{"formula": "YNiIr2B", "sg": "P4/mmm", "xc": "r2SCAN", "avg. Bader vol. (Y) [Å3]": 12.8, "avg. Bader vol. (Ni) [Å3]": 12.4, "avg. Bader vol. (Ir) [Å3]": 19.5, "avg. Bader vol. (B) [Å3]": 6.5}
{"formula": "CaLaAgIn", "sg": "F-43m", "xc": "r2SCAN", "shear modulus [GPa]": 18.1, "Young's modulus (Y) [GPa]": 48.3, "Poisson coefficient": 0.33, "mass density [g/cm3]": 5.89, "bulk modulus of elasticity [GPa]": 47.5, "universal anisotropy": 2.5}
{"formula": "PdV2O6", "sg": "C2/c", "xc": "r2SCAN", "elastic modulus c44 [GPa]": 20.4, "elastic modulus c55 [GPa]": 4.5, "elastic modulus c66 [GPa]": 50.0, "elastic modulus c15 [GPa]": -14.0, "elastic modulus c25 [GPa]": -2.7, "elastic modulus c35 [GPa]": -9.3}
{"formula": "CsCrH3", "sg": "P63/mmc", "xc": "r2SCAN", "Cr–H nearest-neighbor distance [angstrom]": 1.88, "Cs–H nearest-neighbor distance [angstrom]": 3.20}
{"formula": "BaEuF5", "sg": "C2/c", "xc": "r2SCAN", "largest local spin moment inside an integration sphere [Bohr magnetons]": 5.90}
{"formula": "HfZr3CN3", "sg": "Pm-3m", "xc": "r2SCAN", "Bader partial charge averaged over Hf sites [e]": 2.08, "Bader partial charge averaged over Zr sites [e]": 1.99, "Bader partial charge averaged over C sites [e]": -2.15, "Bader partial charge averaged over N sites [e]": -1.97}
{"formula": "Tl2CuI2F2", "sg": "P-1", "xc": "r²SCAN+U+rVV10", "EFG Vzz (Tl) [×10²¹ V/m²]": 4.89, "asymmetry parameter of the electric field gradient at Tl": 0.94, "EFG Vzz (Cu) [×10²¹ V/m²]": -11.2, "asymmetry parameter of the electric field gradient at Cu": 0.67, "Cu NQCC (absolute value) [MHz]": 59.5, "highest zero-field quadrupole resonance frequency of the Cu nuclei [MHz]": 31.9}
{"formula": "Nb2CuIn", "sg": "P4/mmm", "xc": "r2SCAN", "CIE L*": 76, "color coordinate a*": 2, "CIE 1976 b* coordinate": -4, "chroma C*": 5}
{"formula": "V3MoCr2", "sg": "P4/mmm", "xc": "r2SCAN", "bare intraband plasma frequency ħω_p [eV]": 5.27, "smallest principal Drude plasma energy ħω_p [eV]": 3.36, "lowest plasmon excitation energy [eV]": 11.03, "solar absorptance αs (opaque) [%]": 38, "VLT (10 nm film) [%]": 13, "spectral width of the hyperbolic regime [eV]": 0.00}
{"formula": "MnScInF6", "sg": "P312", "xc": "r²SCAN+U", "manganese 3d occupation number per atom": 5.1, "band center ε_3d − E_VBM of occupied Mn states [eV]": -2.07, "scandium 3d occupation number per atom": 1.0, "band center ε_3d − E_VBM of occupied Sc states [eV]": -5.14, "indium 5s occupation number per atom": 1.9, "band center ε_5s − E_VBM of occupied In states [eV]": -1.14}
{"formula": "Sr2NdPaS6", "sg": "P21/c", "xc": "r²SCAN+rVV10", "Pa–S nearest-neighbor distance [angstrom]": 2.62, "Nd–S nearest-neighbor distance [angstrom]": 2.80, "Sr–S nearest-neighbor distance [angstrom]": 2.97}
{"formula": "La2AgAuSi2", "sg": "P-6m2", "xc": "r2SCAN", "remark": "metallic, and in good metals electrons carry most of the heat", "Pugh ratio (K/G)": 1.94, "longitudinal wave velocity [km/s]": 4.42, "transverse wave speed cT [km/s]": 2.44, "mean sound speed [km/s]": 2.72, "ΘD [K]": 283, "minimum phonon thermal conductivity [W/m·K]": 0.63}
{"formula": "Cs3AcSb2O6", "sg": "P-3m1", "xc": "r²SCAN with spin–orbit coupling", "valence-band spin splitting Δv [meV]": 0.00, "coefficient α of the SOC-induced valence-band spin splitting [eV Å]": 0.00, "magnitude of the conduction-band spin splitting [meV]": 0.00, "spin-splitting coefficient α for conduction electrons [eV Å]": 0.00}
{"formula": "C14H12S6", "sg": "C2/c", "xc": "r²SCAN+rVV10", "K0 [GPa]": 13}
{"formula": "LaRh2Ga3", "sg": "Cmcm", "xc": "r2SCAN", "interband contribution to ε2 at 0.5 eV": 46, "interband contribution to ε2 at 0.75 eV": 46, "interband contribution to ε2 at 1 eV": 38, "interband contribution to ε2 at 1.25 eV": 30, "interband contribution to ε2 at 1.5 eV": 24, "interband contribution to ε2 at 2 eV": 15}
{"formula": "TlYSn2Cl8", "sg": "P-1", "xc": "r²SCAN+rVV10", "computed minimum direct band gap with spin-orbit coupling [eV]": 3.41}